Calculated properties

[PBEsol] Cu substituting for Al at the Σ5 (310)[001] symmetric tilt grain boundary in θ-CuAl2, 1.1 solute atoms per nm² (remark: not checked against measurements; may include another fault beside the boundary): ΔE_seg, most stable site, referenced to the like site in bulk CuAl2 (negative for binding) = -0.57 eV